DFT results

| Formula | Space group | Case | Functional | Remark | Result |
|---|---|---|---|---|---|
| ZrTiN2 | No. 156 | - | GGA-PBEsol | - | electronic density of states near the Fermi level (within about 0.4 eV) 0.360 states/eV per atom |
| Cu2GaFeO4 | No. 187 | - | GGA-PBEsol | - | electronic density of states near the Fermi level (within about 0.4 eV) 0.367 states/eV per atom; degree of spin polarisation around EF -91.14 %; largest single-site spin moment (m_max) 0.923 μB |
| HfCo2Sn | No. 131 | nonmagnetic calculation | MVS | - | electronic density of states near the Fermi level (within about 0.4 eV) 0.835 states/eV per atom |
| Ru4FeAl3 | No. 123 | - | MS-PBEl | - | electronic density of states near the Fermi level (within about 0.4 eV) 0.565 states/eV per atom; largest single-site spin moment (m_max) 2.335 μB |
| ZrTi6C2N5 | No. 8 | - | r²SCAN | - | electronic density of states near the Fermi level (within about 0.4 eV) 0.337 states/eV per atom |
| Ti8Al4CN3 | No. 164 | -3% [1-100] uniaxial strain, lateral dimensions fixed | optB86b-vdW | - | electronic density of states near the Fermi level (within about 0.4 eV) 0.438 states/eV per atom |
| Sr2CaMgCu4P4 | No. 12 | - | GGA-PBEsol | - | electronic density of states near the Fermi level (within about 0.4 eV) 0.141 states/eV per atom |
| Sc4PtAuAg6 | No. 107 | - | r²SCAN | - | electronic density of states near the Fermi level (within about 0.4 eV) 0.402 states/eV per atom; modulus of rigidity (Hill average) 41.14 GPa; Hill Young's modulus EH 109.5 GPa; C11 200.4 GPa; C12 35.41 GPa; C13 79.98 GPa |
| FeIr2Al4 | No. 123 | - | BLYP | - | electronic density of states near the Fermi level (within about 0.4 eV) 0.348 states/eV per atom |
| Nb3ZrSi2Sn2 | No. 187 | - | GGA-PBEsol | doubtful | electronic density of states near the Fermi level (within about 0.4 eV) 0.493 states/eV per atom |
| BaNb4O6 | No. 123 | - | r²SCAN | - | electronic density of states near the Fermi level (within about 0.4 eV) 0.231 states/eV per atom |
| FeSi5 | I4/mcm | -3% biaxial strain in the (001) plane | HSE | - | electronic density of states near the Fermi level (within about 0.4 eV) 0.348 states/eV per atom; E_strained − E_unstrained 26.79 meV atom⁻¹; ⟨σ∥⟩ (tension positive) -11.93 GPa |
| C14 TiCr2 | - | under 6 GPa pressure | HSE | - | electronic density of states near the Fermi level (within about 0.4 eV) 0.427 states/eV per atom |
| In2Sb2Al3As7 | No. 160 | lattice fixed to that of In2Ga2Al3As7 | GGA-PBEsol | - | electronic density of states near the Fermi level (within about 0.4 eV) 0.356 states/eV per atom |
| monoclinic VTe2 | - | - | rev-vdW-DF2 | - | electronic density of states near the Fermi level (within about 0.4 eV) 0.674 states/eV per atom |
| Zr3W3C5 | No. 8 | biaxially strained by +1% in the (001) plane | GGA-PBEsol | - | electronic density of states near the Fermi level (within about 0.4 eV) 0.372 states/eV per atom; E_strained − E_unstrained 3.174 meV atom⁻¹; ⟨σ∥⟩ (tension positive) 4.503 GPa |
| Ti2Nb4Ni9 | No. 2 | - | GGA-PBEsol | - | electronic density of states near the Fermi level (within about 0.4 eV) 0.962 states/eV per atom; modulus of rigidity (Hill average) 55.94 GPa; Hill Young's modulus EH 153.5 GPa; relative energy vs. Cm ordering 0.551 meV atom⁻¹; isotropic Poisson ratio (VRH) 0.372; longitudinal wave velocity of the polycrystalline aggregate 5.668 km/s |
| CuGeSiP3 | No. 8 | - | MS-B86bl | - | electronic density of states near the Fermi level (within about 0.4 eV) 0.169 states/eV per atom |
| MgMn6Se5Te2 | No. 160 | lattice fixed to that of MgZn6Se5Te2 | GGA-PBEsol | - | electronic density of states near the Fermi level (within about 0.4 eV) 0.545 states/eV per atom; degree of spin polarisation around EF -38.00 %; largest single-site spin moment (m_max) 4.212 μB |
| ScICl | No. 1 | biaxially strained by +1.5% in the (001) plane | rev-vdW-DF2 | doubtful: the average over energy may be far from the value at the Fermi level itself, and can even change the other way | electronic density of states near the Fermi level (within about 0.4 eV) 0.711 states/eV per atom |
| Ni2MnFe | No. 47 | - | HSE12 | - | electronic density of states near the Fermi level (within about 0.4 eV) 0.258 states/eV per atom; degree of spin polarisation around EF -27.05 %; largest single-site spin moment (m_max) 3.933 μB |
| RhNiCu2Al4 | Amm2 | - | r²SCAN | - | electronic density of states near the Fermi level (within about 0.4 eV) 0.288 states/eV per atom |
| Ni2Co3RuSi4 | No. 10 | - | WC | - | electronic density of states near the Fermi level (within about 0.4 eV) 0.676 states/eV per atom |
| Y5NbZn6 | No. 71 | - | HSE | - | electronic density of states near the Fermi level (within about 0.4 eV) 0.591 states/eV per atom |